r²SCAN+U+rVV10 predicts that Fe2IrCl8 (Cm, monoclinic) has an electron effective mass of 42.00 mₑ.
r²SCAN+rVV10 predicts that CsRbHgBr4 (P21/m, monoclinic) has an electron effective mass of 0.53 mₑ.
r²SCAN+rVV10 gives NaInP2S6 (Fdd2) an electron effective mass of 1.10 mₑ.
r2SCAN predicts that Ba2LaVO6 (Fm-3m) has an electron effective mass of 1.10 mₑ.
r²SCAN+rVV10 gives Sr4Sb2O (P21/m, monoclinic) an electron effective mass of 0.26 mₑ.
r²SCAN+rVV10 predicts that AuAsO4 (Cc, monoclinic) has an electron effective mass of 2.00 mₑ.
r²SCAN+rVV10 gives Cs5ClF4 (C2/m, monoclinic) an electron effective mass of 0.48 mₑ.
r²SCAN+rVV10 predicts that Rb3Ge2Br7 (P21/c, monoclinic) has an electron effective mass of 0.85 mₑ.
r²SCAN+U gives MgVO3 (Cmcm) an electron effective mass of 4.60 mₑ.
r2SCAN predicts that Ba2Mg12Ge7 (P-3, trigonal) has an electron effective mass of 0.55 mₑ.
r2SCAN predicts that Ba2PtAmO6 (C2/m, monoclinic) has an electron effective mass of 4.30 mₑ.
r2SCAN predicts that CaAu(SeO3)2 (C2/c, monoclinic) has an electron effective mass of 13.00 mₑ.
r²SCAN+rVV10 gives YVS4 (P-1) an electron effective mass of 2.40 mₑ.
r2SCAN predicts that SnGeSi2 (I-42d) has an electron effective mass of 0.28 mₑ.
r2SCAN gives strontium monofluorophosphate (SrPO3F) (P21/c, monoclinic) an electron effective mass of 0.49 mₑ.
r2SCAN gives SrVH2O (I4/mcm) an electron effective mass of 2.10 mₑ.